First-principles data

Pb2Sn4Se5Te (space group P3m1) / PET-OMAD-S (machine-learned potential) / second-order elastic constant C44 42.65 GPa / Hill-averaged Poisson ratio 0.286 / polycrystalline P-wave velocity 3.298 km s⁻¹ / speed of sound (shear waves, polycrystal) 1.806 km s⁻¹ / Debye temperature (elastic) 198.0 K
tetragonal Ti₅In₄Ge (space group No. 123) / MACE-MPA-0 (machine-learned potential) / second-order elastic constant C44 75.72 GPa / Hill-averaged Poisson ratio 0.300 / polycrystalline P-wave velocity 4.893 km s⁻¹ / speed of sound (shear waves, polycrystal) 2.617 km s⁻¹ / Debye temperature (elastic) 329.7 K
Cr2Pt3 (space group I4/mmm) / SevenNet-l3i5 (machine-learned potential) / second-order elastic constant C44 75.88 GPa / Hill-averaged Poisson ratio 0.319 / polycrystalline P-wave velocity 4.152 km s⁻¹ / speed of sound (shear waves, polycrystal) 2.143 km s⁻¹ / Debye temperature (elastic) 295.3 K
tetragonal LiLuCl₄ (space group No. 88) / PET-MAD-S 1.6 (machine-learned potential) / second-order elastic constant C44 12.05 GPa / Hill-averaged Poisson ratio 0.382 / polycrystalline P-wave velocity 3.716 km s⁻¹ / speed of sound (shear waves, polycrystal) 1.625 km s⁻¹ / Debye temperature (elastic) 195.4 K
tetragonal Hf₄Fe₂IrRh (space group No. 123) / PET-OMat-S (machine-learned potential) / second-order elastic constant C44 60.15 GPa / Hill-averaged Poisson ratio 0.351 / polycrystalline P-wave velocity 4.215 km s⁻¹ / speed of sound (shear waves, polycrystal) 2.021 km s⁻¹ / Debye temperature (elastic) 264.7 K
rhombohedral Co₄Pd₃ (space group No. 166) / SevenNet-l3i5 (machine-learned potential) / second-order elastic constant C44 54.94 GPa / Hill-averaged Poisson ratio 0.314 / polycrystalline P-wave velocity 4.866 km s⁻¹ / speed of sound (shear waves, polycrystal) 2.533 km s⁻¹ / Debye temperature (elastic) 358.6 K
rhombohedral CdAlSbS (space group No. 160) / PET-OMat-S (machine-learned potential) / second-order elastic constant C44 19.09 GPa / Hill-averaged Poisson ratio 0.298 / polycrystalline P-wave velocity 4.217 km s⁻¹ / speed of sound (shear waves, polycrystal) 2.260 km s⁻¹ / Debye temperature (elastic) 247.1 K
rhombohedral ordered HgSe₀.₅Te₀.₅ (space group No. 160) / r2SCAN / second-order elastic constant C44 11.77 GPa / Hill-averaged Poisson ratio 0.363 / polycrystalline P-wave velocity 2.836 km s⁻¹ / speed of sound (shear waves, polycrystal) 1.316 km s⁻¹ / Debye temperature (elastic) 138.2 K